DFT results

Within HSE06 on r2SCAN geometries, an O atom (bonded to 2 In and 1 Zn; 3.02 Å from the defect) at an O vacancy holding two H (charge 0; as two H on metals; the missing O was bonded to 2 Ga and 1 Zn; nearest metals Ga at 1.9 Å, Zn at 2.1 Å, Ga at 2.2 Å, In at 3.4 Å and Ga at 3.7 Å) in underdense amorphous InGaZnO4 of density 5.24 g/cm³ (remark: such values missed their lab check; a learned potential made the glass) is found to have a C_Q (e²qQ/h) of ¹⁷O of 3.42 MHz.